trirutile-type MgBi2O6, manganese substitutional on bismuth, sublattice concentration 1/8 | r2SCAN+rVV10 | substitution energy -0.98 eV
Cd2 Hg1 Se1 Te2 [Cmc21], bismuth substitutional on selenium, sublattice concentration 1/6 | r2SCAN+rVV10+SOC | substitution energy 1.91 eV
NbRhNi4 [F-43m], Cr substituting for Nb, 1 in 4 | SevenNet-0 (machine-learned potential) | substitution energy 1.97 eV
Al2 In3 P1 Sb4 [R3m], tin substitutional on antimony (site 2 of 4), sublattice concentration 1/16 | PBEsol | substitution energy 0.61 eV
Ni2 Pt1 Sc3 [P4/mmm], zirconium substitutional on scandium (8-fold site), sublattice concentration 1/12 | mBEEF (remark: doubtful: it includes the strain energy of another functional's geometry) | substitution energy 0.12 eV
Sb4 Sn1 Te7 [P-3m1], germanium substitutional on antimony (site 1 of 2), sublattice concentration 1/12 | PET-OMat-S (machine-learned potential) (remark: doubtful: it includes the strain energy of another functional's geometry) | substitution energy 0.12 eV
Mn3Si4 [I4/mmm], Zn substituting for Si (next to 8 Mn and 6 Si), 1 in 20 | r²SCAN (remark: doubtful: the cells may be in different spin or electronic states, so their differences needn't come from the stated change) | substitution energy 0.53 eV
Ir1 Pd5 [P-6m2], platinum substitutional on palladium (site 2 of 3), sublattice concentration 1/45 | PBEsol | substitution energy -0.07 eV
indium(II) telluride-II, iron substitutional on indium, sublattice concentration 1/16 | PBEsol | substitution energy 1.25 eV
Na2BSO4F3 [P-1], Pb substituting for Na (next to 3 F and 3 O), 1 in 8 | PBEsol | substitution energy 4.48 eV
Sn2Ge2Si3 [Cm], Pb substituting for Si (site 4 of 6), 1 in 18 | PBEsol (remark: doubtful: it relaxed to a cell whose proportions differ from the given one's by over 8%) | substitution energy 0.48 eV
La3 O6 Y1 [R-3], nitrogen substitutional on oxygen (site 1 of 2), sublattice concentration 1/24 | r2SCAN+D3(BJ) | substitution energy 5.61 eV
Fe1 Ir1 O4 [I41md], cobalt substitutional on iron, sublattice concentration 1/4 | r²SCAN | substitution energy 0.53 eV
Pt1 Zn7 [Fm-3m], gallium substitutional on platinum, sublattice concentration 1/4 | PET-OMat-S (machine-learned potential) | substitution energy 1.67 eV
Al2 In2 N3 Sb1 [Pm], oxygen substitutional on nitrogen (site 3 of 6), sublattice concentration 1/12 | PBEsol | substitution energy -2.45 eV
Al4 La2 Mg1 Zn3 [C222], mercury substitutional on aluminum (site 1 of 3), sublattice concentration 1/12 | SevenNet-0 (machine-learned potential) | substitution energy 0.31 eV
Y2IrPd3Ga4 [P-4m2], Ag substituting for Ir, 1 in 4 | r²SCAN | substitution energy 1.16 eV
Ta2Ru3Co3 [P-4m2], Zr substituting for Ta (next to 8 Co and 4 Ru), 1 in 8 | r2SCAN+rVV10 | substitution energy 0.36 eV
Ge1 Si2 Sn3 [Cm], arsenic substitutional on tin (site 2 of 6), sublattice concentration 1/18 | GAM (remark: doubtful: it includes the strain energy of another functional's geometry) | substitution energy 0.44 eV
Ba2 Mg3 Zn1 [R-3m], copper substitutional on magnesium, sublattice concentration 1/12 | PBEsol | substitution energy 0.56 eV
As2 In6 P1 Sb3 [P3m1], tellurium substitutional on arsenic (site 2 of 2), sublattice concentration 1/6 | optB88-vdW (remark: doubtful) | substitution energy -0.07 eV
dimagnesium silicate [Fd-3m], antimony substitutional on magnesium, sublattice concentration 1/16 | HSE06 (remark: doubtful: it includes the strain energy of another functional's geometry) | substitution energy 8.30 eV
LiCaSb [Pnma], Ni substituting for Li, 1 in 8 | PBEsol (remark: doubtful) | substitution energy 1.44 eV
Ir3 Nb1 Y2 [P63/mmc], tantalum substitutional on niobium, sublattice concentration 1/6 | rVV10 (remark: doubtful: it includes the strain energy of another functional's geometry) | substitution energy -0.17 eV
Al3 As3 In1 P1 [P3m1], sulfur substitutional on phosphorus (next to 3 Al and 1 In), sublattice concentration 1/6 | r2SCAN+rVV10 | substitution energy 0.55 eV
Rh2Cu5 [P-1], Pt substituting for Cu (next to 8 Cu and 4 Rh), 1 in 20 | PBEsol | substitution energy -0.26 eV
Bi2Te3-type In2Te3 [R-3m], Sb substituting for In, 1 in 14 | r2SCAN+SOC (remark: doubtful: it includes the strain energy of another functional's geometry) | substitution energy 0.07 eV
C1 La1 Si2 V2 [P4/mmm], lead substitutional on silicon, sublattice concentration 1/8 | LDA | substitution energy 1.92 eV
Hf2 S5 Ta1 Te1 [P1], nitrogen substitutional on sulfur (site 2 of 5), sublattice concentration 1/20 | PET-OMat-S (machine-learned potential) (remark: doubtful: it includes the strain energy of another functional's geometry) | substitution energy 0.26 eV
Hf2 S4 Se2 Zr1 [P3m1], antimony substitutional on selenium (next to 3 Hf), sublattice concentration 1/8 | r2SCAN+D3(BJ) | substitution energy 2.82 eV
O1 Si1 Ti3 [Cmcm], arsenic substitutional on silicon, sublattice concentration 1/6 | PBEsol | substitution energy -0.23 eV
Ba1 S3 Y2 [P-3m1], scandium substitutional on yttrium, sublattice concentration 1/8 | PET-MAD-S 1.6 (machine-learned potential) | substitution energy 0.59 eV